First-principles data

According to r2SCAN+D3(BJ)-ATM, a barytocalcite BaCaC2O6(010) slab (7.8 Å thick layer) has an EA of 1.2 eV.
At the hybrid DFT (HSE06) level, a monoclinic Zn2SiF8(010) slab (C2/m) (9.7 Å thick layer) shows a calculated minimum vertical band gap of 6.032 eV.